formula	symmetry	case	method	remark	result
cubic Ga3AlP4	P-43m	Ru_Ga center, atomically ordered alloy	r²SCAN	this charge state isn't settled	distance from the Ru atom to its nearest neighbour, P (charge -1) 2.31 Å; displacement of the Ru atom from the lattice site (charge -1) 0.01 Å
alpha-alumina	-	Mg_Al–Zn_Al complex, charge -1, spin 1/2, about C1 symmetry, nucleus: O with 3 Al at 1.83 to 1.96 Å and 1 Zn at 2.12 Å, 2.52 Å from the atom with the most spin	DD-PBE0 on HSE06 geometries	HSE06, which gave the structure, may spread the hole too far	isotropic ¹⁷O hyperfine coupling a -9.54 MHz; axial ¹⁷O hyperfine coupling b (A∥ = a + 2b) -11.1 MHz; quadrupole coupling eQVzz/h of ¹⁷O 1.84 MHz; net spin on the atom (in its Voronoi cell) 0.062 electrons